DFT results

crystal & symmetry & method & vibrational contribution to the free energy at 50 K [meV/atom] & vibrational contribution to the free energy at 100 K [meV/atom] & vibrational contribution to the free energy at 200 K [meV/atom] & vibrational contribution to the free energy at 298 K [meV/atom] & vibrational contribution to the free energy at 600 K [meV/atom] & vibrational contribution to the free energy at 1000 K [meV/atom] \\
\hline
Tb4FeGa6Ge6 & Im-3m & DFT-r2SCAN & 23 & 18 & -6 & -42 & -195 & -457 \\